Crystal  Space group  Method  Remark  Enthalpy of formation [eV per atom]
monoclinic S2SeSr6Te3  C2  optB88-vdW  doubtful: it includes the strain energy of another functional's geometry  -2.06
tetragonal Ag2Cu5  I4/mmm  MACE-MPA-0 (machine-learned potential)  -  0.05